r2SCAN+rVV10 run on cubic TbHg (110)/trigonal Mg3Nb6O11 (11-20) stack finished: minimum distance across the interface d_min = 2.13 Å, interfacial dipole energy = 0.22 eV